r2SCAN+rVV10 gives CoSnSe3 [P21/m] a ρλ along the worst axis of 125 ×10⁻¹⁶ Ω m².

r²SCAN predicts that Ba<sub>6</sub>MgAg<sub>5</sub> [Cmmm] has a ρλ along the worst axis of 20.6 ×10⁻¹⁶ Ω m².